Compound & Space group & Method & Enthalpy of formation [eV atom⁻¹] \\
\hline
trigonal ordered Sn$_{0.25}$Ge$_{1.75}$C & P3m1, no. 156 & PET-MAD-S 1.6 (machine-learned potential) & 0.59 \\